First-principles data

Crystal; System; Functional; Remark; Initial-state chemical shift of the O 1s binding energy from its mean in the defect-free film [eV]; Initial-state ΔBE(O 1s) vs. the same atom without the defect [eV]
InGaZnO4 (amorphous, quench rate = 3 K/ps); "O atom (bonded to 1 Ga and 2 Zn; 3.75 Å from the defect) at interstitial H (charge +1; as a hydroxyl; nearest metals Ga at 2.5 Å, Ga at 2.6 Å, In at 2.6 Å, In at 2.7 Å and In at 2.7 Å)"; r2SCAN; "not checked against measurements; a learned potential made the glass; without the cell's charged background, about 0.2 eV higher per unit of positive charge; with the core hole its sign may differ"; -0.22; 0.06